First-principles data

compound, space group, functional, mean electron mass [m_e]
RbNa2TaSe4, I-42m, r2SCAN+D3(BJ), 1.04